DFT results

| compound | case | functional | remark | result |
|---|---|---|---|---|
| clean Si(100)-p(2×2) (buckled dimers) + 13.5 F/nm² | one impact of a neutral 25 eV Xe atom, incident along the normal, aimed at a point 0.1 Å from the highest Si atom, on a line that passes 1.30 Å from F 0.8 Å above the top and 1.50 Å from F 0.6 Å above the top, slab at 0 K, depths below the host's highest atom, negative above it | r2SCAN molecular dynamics | one trajectory, not a mean | substrate kinetic energy E_k at 88.8 fs 10.77 eV; substrate kinetic energy E_k at 130.3 fs 8.99 eV; substrate kinetic energy E_k at 213.8 fs 5.44 eV; substrate kinetic energy E_k at 340.7 fs 5.52 eV; substrate kinetic energy E_k at 466.7 fs 4.39 eV; substrate kinetic energy E_k at 550.7 fs 4.57 eV |
| rearranged a-Si3N4 slab with NH2 and NH species | one impact of a neutral 35 eV Ar atom, incident along the normal, aimed at a point 0.1 Å from the middle of the widest gap between the top atoms, on a line that passes 1.87 Å from H 2.1 Å below the top and 0.54 Å from N 3.1 Å below the top, slab at 0 K, depths below the host's highest atom, negative above it | r2SCAN molecular dynamics | the total energy wasn't well conserved; one trajectory, not a mean; a learned potential made the glass | substrate kinetic energy E_k at 293.9 fs 6.07 eV; substrate kinetic energy E_k at 349.9 fs 5.46 eV |
| pristine molybdenum (110) surface | one impact of a neutral 75 eV Ar atom, incident along the normal, aimed at a point 0.1 Å from the middle of the widest gap between the top atoms, on a line that passes 1.56 Å from Mo at the top and 1.72 Å from Mo at the top, slab at 0 K, depths below the host's highest atom, negative above it | r2SCAN molecular dynamics | one trajectory, not a mean | substrate kinetic energy E_k at 22.1 fs 3.14 eV; substrate kinetic energy E_k at 26.4 fs 7.60 eV; substrate kinetic energy E_k at 30.4 fs 19.13 eV; substrate kinetic energy E_k at 68.8 fs 46.98 eV; substrate kinetic energy E_k at 163.4 fs 23.21 eV; substrate kinetic energy E_k at 225.9 fs 23.23 eV |
| bare m-HfO2(-111) surface | one impact of a neutral 50 eV Kr atom, incident along the normal, aimed at a point 0.1 Å from the highest Hf atom, on a line that passes 1.69 Å from O at the top and 0.10 Å from Hf 0.9 Å below the top, slab at 0 K, depths below the host's highest atom, negative above it | r2SCAN molecular dynamics | one trajectory, not a mean | substrate kinetic energy E_k at 1.2 fs 0.00 eV; substrate kinetic energy E_k at 7.3 fs 0.00 eV; substrate kinetic energy E_k at 13.3 fs 0.00 eV; substrate kinetic energy E_k at 19.4 fs 0.04 eV; substrate kinetic energy E_k at 25.7 fs 0.45 eV; substrate kinetic energy E_k at 33.2 fs 11.21 eV |
| Cl-terminated Si0.5Ge0.5(100)-(2×1) (one Cl per dimer atom) | one impact of a neutral 15 eV Ar atom, incident along the normal, aimed at a point 0.1 Å from the highest atom, which is Cl, on a line that passes 0.10 Å from Cl 2.0 Å above the top and 0.75 Å from Ge at the top, slab at 0 K, depths below the host's highest atom, negative above it | r2SCAN molecular dynamics | one trajectory, not a mean | substrate kinetic energy E_k at 81 fs 8.22 eV; substrate kinetic energy E_k at 123 fs 4.12 eV; substrate kinetic energy E_k at 501 fs 4.86 eV |
| amorphous SiO2 with 1.4 free OH per nm² | one impact of a neutral 25 eV Ar atom, incident along the normal, aimed at a point 0.1 Å from the highest Si atom, on a line that passes 1.28 Å from O at the top and 1.96 Å from H 0.1 Å above the top, slab at 0 K, depths below the host's highest atom, negative above it | r2SCAN molecular dynamics | the total energy wasn't well conserved; one trajectory, not a mean; a learned potential made the glass | substrate kinetic energy E_k at 502 fs 4.98 eV |
| pristine ruthenium (0001) surface | one impact of a neutral 75 eV Ar atom, incident along the normal, aimed at a point 0.1 Å from the middle of the widest gap between the top atoms, on a line that passes 1.46 Å from Ru at the top and 1.58 Å from Ru at the top, slab at 0 K, depths below the host's highest atom, negative above it | r2SCAN molecular dynamics | one trajectory, not a mean | substrate kinetic energy E_k at 112.4 fs 11.40 eV; substrate kinetic energy E_k at 154.4 fs 20.00 eV; substrate kinetic energy E_k at 664 fs 11.56 eV |
| bare MgO(100) surface | one impact of a neutral 25 eV H atom, incident along the normal, on a line that passes 1.09 Å from O at the top and 1.11 Å from Mg at the top, slab at 0 K, depths below the host's highest atom, negative above it | r2SCAN molecular dynamics | one trajectory, not a mean | substrate kinetic energy E_k at 0.1 fs 0.00 eV; substrate kinetic energy E_k at 1 fs 0.00 eV; substrate kinetic energy E_k at 1.9 fs 0.00 eV; substrate kinetic energy E_k at 2.9 fs 0.00 eV; substrate kinetic energy E_k at 3.8 fs 0.01 eV; substrate kinetic energy E_k at 4.8 fs 0.07 eV |